Simulation summary

RPBE on rescaled r2SCAN geometries run on WN in Pm-3m, Br trapped at a vacancy of N (remark: not checked against measurements; the lowest interstitial has a host atom off its site, which may take a high barrier to reach; in the undisturbed crystal it would dissolve less, bind to vacancies much more strongly and perhaps move faster; the small cell strains the interstitial, raising its energy; the small cell strains the trapped impurity, raising its energy) finished: log₁₀(N_vac/N_host) for a trapped Br fraction of 0.5 at T = 100 °C = -37.2, log₁₀(N_vac/N_host) for a trapped Br fraction of 0.5 at T = 400 °C = -20.3, log₁₀(N_vac/N_host) for a trapped Br fraction of 0.5 at T = 800 °C = -12.4